First-principles data

Crystal & Case & Theory & Remark & Result \\
\hline
an extra C atom in amorphous W64B20N16 & in one cell, at the highest saddle of the easiest endless path, with nearby atoms B 1.68, W 2.02, W 2.08, W 2.22, W 2.35 Å away, without zero-point energy & RPBE on rescaled r2SCAN geometries & not checked against measurements; for H in metallic glasses such barriers are mostly above the measured ones; a learned potential made the glass & permeation barrier per C atom with respect to diamond 2.38 eV \\
WF6 adsorbed on hydroxylated MgO(111), with 13.1 bridging OH per nm² & coverage 1.09 per nm², intact & r2SCAN+rVV10 & at best metastable, as a reacted form is lower in r2SCAN+rVV10; a bond of the surface opens & deformation energy of the surface 3.96 eV; adsorbate preparation energy 3.91 eV; interaction energy of adsorbate and substrate frozen in their adsorbed geometries -9.76 eV; dispersion component of the adsorption energy from the nonlocal correlation functional -0.41 eV \\
4H-silicon carbide & defect pair of vanadium substituting for silicon and magnesium substituting for silicon, 4H polytype, charge -2, spin 1/2, on the quasi-cubic site of Si and the quasi-cubic site of Si, about C1 symmetry, nucleus: Mg with 4 C at 2.08 to 2.11 Å, part of the defect, 3.04 Å from the atom with the most spin & hybrid DFT (HSE06) & the isotropic part lacks core polarization & magnesium-25 hyperfine interaction along the principal axis of weakest coupling 0.55 MHz; ²⁵Mg principal hyperfine coupling constant of intermediate magnitude 0.90 MHz; largest-magnitude ²⁵Mg A-tensor eigenvalue 1.51 MHz \\
baddeleyite (zirconium dioxide) & rhodium substituting for zirconium, charge 0, spin 1/2, about C1 symmetry, nucleus: O with 1 Rh at 1.97 Å and 2 Zr at 2.17 to 2.21 Å, 1.97 Å from the atom with the most spin & hybrid DFT (HSE06) & - & ¹⁷O isotropic hyperfine coupling constant -8.46 MHz; uniaxial hyperfine constant b of the oxygen-17 nucleus (A∥ = a + 2b) -18.0 MHz; oxygen-17 quadrupole coupling constant (QCC) -6.08 MHz; asymmetry parameter η 0.38; Voronoi spin population of the atom 0.102 electrons; integrated s spin density inside the atomic PAW sphere 0.002 electrons \\
(101)-oriented α-cristobalite SiO2 with a single-silanol surface concentration of 4.9 × 10¹⁴ cm⁻² & Ga atom (bonded to O and 2 C, and to O of the surface) of intact adsorbed GaMe2(OiPr), at a coverage of 0.61/nm² & r2SCAN ΔSCF on r2SCAN+rVV10 geometries & its lab check passed, but had no case like this; its calibration, in a metal, may not carry over & binding energy Eb of the gallium 2p3/2 level with respect to the vacuum level of the surface without adsorbates (calibrated to one measured line) 1123.05 eV \\
gas-phase protolysis Ti(CH3)2Cp2 + HCOOH → Ti(HCOO)(CH3)2Cp + CpH & - & r2SCAN-D4//ωB97X-D3(BJ) & the same calculation in ωB97M-V missed its lab check on activation energies; part of the path wasn't followed, so the barrier may be higher & enthalpic barrier at 298 K from infinitely separated reactants along the singlet reaction path 67.8 kJ mol⁻¹ \\
a-Ga-Zn-O (cation ratio Ga:Zn = 2:1) & Ga atom (bonded to 5 O; 3.43 Å from the defect) at interstitial H (charge +1; as a hydroxyl; nearest metals Ga at 2.2 Å, Ga at 2.4 Å, Ga at 2.6 Å, Ga at 3.1 Å and Zn at 3.3 Å) & DFT (r2SCAN) & not checked against measurements; a learned potential made the glass; without the cell's charged background, about 0.2 eV higher per unit of positive charge; with the core hole its sign may differ & ΔEB(Ga 1s, initial state) with respect to the pristine-film Ga average 0.09 eV; Ga 1s binding energy shift in the initial-state approximation, relative to the same atom without the defect -0.01 eV \\
MnP-type NiSi (011) twin boundary with Ru in place of Si & with 1.51 solute atoms per square nanometre & DFT (r2SCAN) & not checked against measurements & E_seg at the most stable site vs. the same site type in bulk NiSi (negative if bound) -0.20 eV \\